Formula, Space group, Case, Functional, Remark, E_form (E_F at midgap) [eV]
beta-pearl ash, C2/c, "K_i, at the allowed chemical potentials that minimize its formation energy", r2SCAN with HSE06 band edges, further charges may be stable, 0.76
tetragonal lanthanum oxide fluoride, P4/nmm, "O_F, at the allowed chemical potentials that minimize its formation energy", r2SCAN with HSE06 band edges, -, -0.89
IrF3, R-3c, "V on Ir's site, in the growth that favours it most", r2SCAN with HSE06 band edges, further charges may be stable, 0.40
tetragonal yttrium orthoniobate, I4_1/a, "Nb_i, at the allowed chemical potentials that minimize its formation energy", r2SCAN with HSE06 band edges, -, 0.14
Pr2(HPO3)3·H2O, P2_1/c, "Ca_Pr, Wyckoff 4e, x = 0.09, y = 0.21, z = 0.46, equilibrated with the competing phases the compound would decompose into", r2SCAN with HSE06 band edges, further charges may be stable, 0.38
fergusonite LaNbO4, C2/c, "Cr on Nb's site, in the growth that favours it most", r2SCAN with HSE06 band edges, -, 0.37
Sr6SeS5, C2/m, "interstitial Se, in the growth that favours it most", r2SCAN+rVV10 with HSE06 band edges, -, 1.62
Rb2In2(Te4O10)(TeO3)2, P-1, "Te on In's site, site 1f at 0.5 0 0.5, in the growth that favours it most", r2SCAN with HSE06 band edges, further charges may be stable, 0.85
spinel zinc gallium oxide, -, "Mg_Ga, at the allowed chemical potentials that minimize its formation energy", r2SCAN with HSE06 band edges, further charges may be stable, 0.62
Sr2BiV3O11, P-1, "Mn on V's site, site 2i at 0.14 0.11 0.84, in the growth that favours it most", r2SCAN with HSE06 band edges, -, 1.19
monoclinic strontium monoaluminate, -, "Ti_Al, Wyck. 2a, frac. coords. 0.27 0.65 0.2, most defect-favoring growth limit", r2SCAN with HSE06 band edges, -, -0.61
pyrite-type stannic oxide, -, "Sb_Sn, at the allowed chemical potentials that minimize its formation energy", r2SCAN with HSE06 band edges, further charges may be stable, -1.22
O3-RhNaO2, -, "Ca_Na, at the allowed chemical potentials that minimize its formation energy", r2SCAN with HSE06 band edges, further charges may be stable, 0.79
3R-MoS2, R3m, "S on Mo's site, in the growth that favours it most", r2SCAN+rVV10 with HSE06 band edges, -, 3.50
wurtzite zinc(II) oxide, -, "Mn_i, at the allowed chemical potentials that minimize its formation energy", r2SCAN with HSE06 band edges, further charges may be stable, 0.70
K4Nb8SiO18(PO4)4, P-4m2, "Nb on Si's site, in the growth that favours it most", r2SCAN with HSE06 band edges, "further charges may be stable; By its imaginary polar vibration the perfect crystal would distort at 0 K, and these numbers are for the undistorted form", -1.44